When MgHgBe2Te4 in P3m1 is calculated with r2SCAN meta-GGA, the electron band mass is 0.16 m₀.
When Pb2CoZnO2Se2 in P3m1 is calculated with HISS (remark: not the ground state), the electron band mass is 0.40 m₀.
We ran MS0 on CsKNa2Se2 in P4mm and found that its electron band mass is 0.29 m₀.
We ran r2SCAN meta-GGA on MgSiP2O8 in C2/m and found that its electron band mass is 0.47 m₀.
When Cs4Cd2Se3S in Cm is calculated with r2SCAN meta-GGA, the electron band mass is 0.29 m₀.
We ran HSE06 hybrid DFT on In2Sc2AlN5 in R3m and found that its electron band mass is 0.45 m₀.
We ran r2SCAN meta-GGA on LiHfIrSi in F-43m and found that its electron band mass is 0.48 m₀.
When InAlN2 in P3m1 (+0.5% [0001] uniaxial strain) is calculated with DFT (PBEsol), the electron band mass is 0.14 m₀.
When Rb2ZnO2 in Ibam is calculated with DFT (PBEsol), the electron band mass is 0.32 m₀.
We ran r2SCAN+rVV10 on KFeO6Cl in P312 (remark: doubtful) and found that its electron band mass is 4.88 m₀.
We ran rMGGAC on SrSbH in R3m and found that its electron band mass is 0.36 m₀.
We ran r2SCAN+rVV10+SOC on AuCd2AlS4 in I-42m and found that its electron band mass is 0.17 m₀.
We ran mBJ on ScGeIO6 in P312 and found that its electron band mass is 0.81 m₀.
When CsRbGeF4Br2 in I-4m2 is calculated with r2SCAN meta-GGA, the electron band mass is 0.63 m₀.
When Cs2LiInCl6 in P-3m1 is calculated with r2SCAN-L, the electron band mass is 0.79 m₀.
When LuSbO4 in C2/c is calculated with DFT (PBEsol), the electron band mass is 0.33 m₀.